Calculated properties

Task: estimate the r2SCAN ΔSCF on r2SCAN+rVV10 geometries result for a C atom (bonded to 2 H, C and Al, and to Hf of the surface) of intact adsorbed AlEt3 on clean m-HfO2(001) (coverage 0.95 per nm²) (remark: its lab check passed, but had no case like this; the surface is metastable, as it has a lower form; at best metastable, as a reacted form is lower).
Answer: C 1s core ionization energy (relative to the vacuum level of the surface with no adsorbate, calibrated using one experimental peak) 289.34 eV

Q: What does r2SCAN ΔSCF on r2SCAN+rVV10 geometries give for a C atom (bonded to 3 H and C; one of 6 alike) of intact adsorbed 2,2,6,6-tetramethyl-3,5-heptanedione (enol) on bare Cu(111) (coverage 0.67 per nm²) (remark: its lab check passed, but had no case like this)?
A: The C 1s binding energy (referenced to the Fermi level, calibrated to one measured line) is 284.70 eV.

Q: What does PBEsol ΔSCF on r2SCAN+rVV10 geometries give for a C atom (in C5H13AlO; bonded to 3 H and Al; one of 2 alike) of reacted AlMe2(OiPr) (turned into C5H14AlO2 (with OH from the slab, on Si)) on dimer-reconstructed Si0.5Ge0.5(100) bearing OH on Si and H on Ge in all dimers, in an alternating left-right pattern along the row (coverage 0.82 per nm²) (remark: its lab check passed, but had no case like this; one random arrangement of the alloy; other products may be lower)?
A: The C 1s core ionization energy (relative to the vacuum level of the surface with no adsorbate, calibrated using one experimental peak) is 287.91 eV.

Task: estimate the r2SCAN ΔSCF on r2SCAN+rVV10 geometries result for a C atom (in C4H10AlO; bonded to 3 H and C; one of 2 alike) of the adsorbed product of the step AlMe2(OiPr) → AlMe(OiPr)* + Me* on wurtzite (B4) ZnO with a bare (10-10) surface (coverage 0.75 per nm²) (remark: its lab check passed, but had no case like this; the product may have lower forms).
Answer: C 1s core ionization energy (relative to the vacuum level of the surface with no adsorbate, calibrated using one experimental peak) 289.76 eV

Q: What does PBEsol ΔSCF on r2SCAN+rVV10 geometries give for a C atom (in a molecule with no bond to the surface; bonded to 3 H and N; one of 2 alike) of intact adsorbed 1,3-dimethylimidazol-2-ylidene on (OH + H)/Si(100)-(2×1) (one pair per dimer, all OH on one side of the row) (coverage 0.85 per nm²) (remark: the surface is metastable, as it has a lower form; at best metastable, as a reacted form is lower)?
A: The C 1s core ionization energy (relative to the vacuum level of the surface with no adsorbate, calibrated using one experimental peak) is 291.42 eV.

Task: estimate the HSE06 ΔSCF on r2SCAN+rVV10 geometries result for a C atom (in a molecule with no bond to the surface; bonded to H, 2 C and Hf; one of 8 alike) of intact adsorbed Hf(MeCp)2Me(OMe) on silylated SiO2 (α-cristobalite, (101) face) with 2.4 –OSi(CH₃)₃ and 2.4 residual OH per nm² (coverage 0.61 per nm²) (remark: its lab check passed, but had no case like this; one of several forms of this termination).
Answer: C 1s core ionization energy (relative to the vacuum level of the surface with no adsorbate, calibrated using one experimental peak) 289.08 eV

Task: estimate the RPBE ΔSCF on r2SCAN+rVV10 geometries result for a C atom (bonded to H, O and 2 C) of intact adsorbed AlMe2(OiPr) on bare Al(111) slab (coverage 0.91 per nm²) (remark: its lab check passed, but had no case like this).
Answer: C 1s binding energy (referenced to the Fermi level, calibrated to one measured line) 286.66 eV

Task: estimate the PBEsol ΔSCF on r2SCAN+rVV10 geometries result for a C atom (in CHF; bonded to H and F, and to N of the surface) of reacted CHF3 (split into CHF (on N) and 2 × F (on Si)) on bare β-Si3N4(0001) (coverage 0.67 per nm²) (remark: its lab check passed, but had no case like this; the surface is metastable, as it has a lower form; other products may be lower; less sure, as electrons probably drifted into a level that the hole pulls down).
Answer: C 1s core ionization energy (relative to the vacuum level of the surface with no adsorbate, calibrated using one experimental peak) 293.85 eV

Task: estimate the PBEsol ΔSCF on r2SCAN+rVV10 geometries result for a C atom (in C9H21O3Ti; bonded to H, O and 2 C; one of 3 alike) of the adsorbed product of the step O-H* + Ti(OiPr)4 → O-Ti(OiPr)3* + iPrOH on chlorinated α-Al2O3(0001), with 5.1 terminal Cl and 5.1 bridging OH per nm² (coverage 0.73 per nm²) (remark: its lab check passed, but had no case like this; the product may have lower forms).
Answer: C 1s core ionization energy (relative to the vacuum level of the surface with no adsorbate, calibrated using one experimental peak) 293.00 eV

Q: What does r2SCAN ΔSCF on r2SCAN+rVV10 geometries give for a C atom (in C7H11NTi; bonded to 3 H and N; one of 2 alike) of the adsorbed product of the step O-H* + O-Ti(C5H5)(NMe2)2* → (O)2Ti(C5H5)(NMe2)* + HNMe2 (earlier: TiCp(NMe2)3 binds at O-H and loses NMe2 as HNMe2) on hydroxylated anatase TiO2(001), with 4.7 terminal OH per nm² (coverage 0.78 per nm²) (remark: its lab check passed, but had no case like this; the real surface's full reconstruction is left out; the product may have lower forms)?
A: The C 1s core ionization energy (relative to the vacuum level of the surface with no adsorbate, calibrated using one experimental peak) is 290.61 eV.

Q: What does PBEsol ΔSCF on r2SCAN+rVV10 geometries give for a C atom (in C2H6FSi; bonded to 3 H and Si) of reacted SiMe3F (split into C2H6FSi (on Mo) and CH3 (on Mo)) on bare Mo(110) (coverage 0.89 per nm²) (remark: its lab check passed, but had no case like this; other products may be lower)?
A: The C 1s binding energy (referenced to the Fermi level, calibrated to one measured line) is 284.34 eV.

Q: What does RPBE ΔSCF on r2SCAN+rVV10 geometries give for a C atom (bonded to 3 H and C; one of 4 alike) of intact adsorbed Hf(OEt)4 on bare Ru(0001) (coverage 0.63 per nm²) (remark: its lab check passed, but had no case like this)?
A: The C 1s binding energy (referenced to the Fermi level, calibrated to one measured line) is 284.41 eV.

Q: What does r2SCAN ΔSCF on r2SCAN+rVV10 geometries give for a C atom (in C2H5; bonded to 2 H and C, and to Ge of the surface) of the adsorbed product of the step Ge-H* + ZnEt2 → Ge-Et* + ZnHEt on H-terminated Ge(100)-(2×1) (one H per dimer atom) (coverage 0.78 per nm²) (remark: the product may have lower forms)?
A: The C 1s core ionization energy (relative to the vacuum level of the surface with no adsorbate, calibrated using one experimental peak) is 288.73 eV.

Q: What does r2SCAN ΔSCF on r2SCAN+rVV10 geometries give for a C atom (in C5H5; bonded to H and 2 C, and to W of the surface; C-C 1.47 to 1.49 Å, C-surface W 2.13 Å; one of 2 alike) of the adsorbed product of the step CoCp2 → Co(C5H5)* + C5H5* on bare W(110) slab (coverage 0.88 per nm²) (remark: its lab check passed, but had no case like this; the product may have lower forms)?
A: The C 1s binding energy (referenced to the Fermi level, calibrated to one measured line) is 283.66 eV.

Q: What does RPBE ΔSCF on r2SCAN+rVV10 geometries give for a C atom (in C4H10AlO; bonded to 3 H and Al) of the adsorbed product of the step N-H* + AlMe2(OiPr) → N-AlMe(OiPr)* + CH4 on TiN(111), with a full layer of NH in the places of the next N (coverage 1.08 per nm²) (remark: its lab check passed, but had no case like this; an idealized termination; the product may have lower forms; the hole is probably overscreened in this small cell)?
A: The C 1s binding energy (referenced to the Fermi level, calibrated to one measured line) is 284.19 eV.

Task: estimate the HSE06 ΔSCF on r2SCAN+rVV10 geometries result for a C atom (bonded to O and 2 C, and to C of the surface; one of 2 alike) of intact adsorbed acetylacetone (enol) on bare 4H-SiC(11-20) (coverage 0.93 per nm²) (remark: at best metastable, as a reacted form is lower).
Answer: C 1s core ionization energy (relative to the vacuum level of the surface with no adsorbate, calibrated using one experimental peak) 291.92 eV and XPS chemical shift of C 1s from the substrate component 4.02 eV